Computed values

Crystal; Symmetry; Case; Functional; Remark; Zn 2p core-level shift relative to the perfect crystal [eV]; Zn 2p initial-state CLS vs. defect-free bulk [eV]; ΔEB(Zn 2p) due to final-state effects (vs. the pristine host) [eV]
InGaZnO4; P2/m; interstitial Ga, Ga and Zn ordered in rows, charge +3, atom: Zn with 5 O at 1.89 to 2.28 Å, 2 Ga at 2.61 to 2.62 Å and 3 In at 2.70 to 2.75 Å, part of the defect; r2SCAN ΔSCF; "such values missed their lab check, which had only other elements; metastable, as the same atoms form a lower defect"; 2.04; 2.48; -0.44